crystal & case & method & remark & +1/0 trap level above the valence band edge of amorphous InGa$_{3}$Zn$_{2}$O$_{8}$ [eV] \\
\hline
oxygen vacancy (V_O) close to the interface between amorphous HfO$_{2}$ and amorphous InGa$_{3}$Zn$_{2}$O$_{8}$ & distance from interface 1 into the amorphous HfO$_{2}$: 1.0 Å & DFT-HSE06 & one site in one model; one charge is only metastable; this method missed its lab check & 3.94 \\